DFT results

With DFT-r2SCAN, we obtain for the (11-20) face of hexagonal Hf1 Po1 in P63/mmc, #194 (3.7 Å slab) a surface energy of 0.58 J/m2.

With DFT-r2SCAN, we obtain for the (110) face of orthorhombic Si4 Ti1 Zr1 in Pmma, #51 (7.6 Å slab) a surface energy of 1.66 J/m2.

With PET-OMat-S (machine-learned potential), we obtain for the (100) face of tetragonal C1 Ge3 Si4 in I-42m, #121 (5.2 Å slab) a surface energy of 1.09 J/m2.

With rMS-RPBEl, we obtain for the (001) face of orthorhombic Pt1 Ti1 in Pnma, #62 (10.9 Å slab) (remark: doubtful: it includes the strain energy of another functional's geometry) a surface energy of 2.10 J/m2.

Calculations on the (11-20) face of rhombohedral Cd4 Hg1 S1 Te4 in R3m, #160 (9.0 Å slab) with PET-OMAD-S (machine-learned potential) yield a surface energy of 0.21 J/m2.

With DFT-r2SCAN, we obtain for the (100) surface of AmOCl in P4/nmm (7.9 Å film) (remark: doubtful: it includes the strain energy of another functional's geometry) a surface energy of 0.73 J/m2.

With DFT-r2SCAN, we obtain for the (010) face of orthorhombic Al2 Ga1 La1 Pd1 in Imm2, #44 (8.7 Å slab) a surface energy of 1.25 J/m2.

Calculations on the (11-20) surface of GdCuO2 in R-3m (5.4 Å film) with DFT-PBEsol yield a surface energy of 1.01 J/m2.

Calculations on the (110) face of orthorhombic Ni4 P2 Sr1 in Cmmm, #65 (14.9 Å slab) with DFT-PBEsol yield a surface energy of 1.41 J/m2.

With rev-vdW-DF2, we obtain for the (010) face of monoclinic Al4 Ga1 P2 Sb3 in Cm, #8 (8.3 Å slab) (remark: doubtful: it includes the strain energy of another functional's geometry) a surface energy of 0.72 J/m2.

Calculations on the (010) face of orthorhombic Cd3 S2 Se1 in Fdd2, #43 (18.8 Å slab) with DFT (LDA) (remark: doubtful: it includes the strain energy of another functional's geometry) yield a surface energy of 0.47 J/m2.

With HISS, we obtain for the (110) face of orthorhombic Ni3 Rb2 S4 in Fmmm, #69 (5.0 Å slab) (remark: doubtful: it includes the strain energy of another functional's geometry) a surface energy of 0.81 J/m2.

With DFT-PBEsol, we obtain for the (010) surface of SbGaS2Te in Cc (13.9 Å film) a surface energy of 0.14 J/m2.

Calculations on the (11-20) face of rhombohedral Pd1 Se1 Y2 in R-3m, #166 (7.9 Å slab) with DFT-PBEsol yield a surface energy of 1.07 J/m2.

Calculations on the (110) surface of Ti3Rh2Pd in P4/mmm (6.1 Å film) with DFT-PBEsol yield a surface energy of 2.06 J/m2.

Calculations on the (110) face of cubic In1 Y2 Zn1 in Fm-3m, #225 (7.7 Å slab) with DFT-PBEsol yield a surface energy of 1.10 J/m2.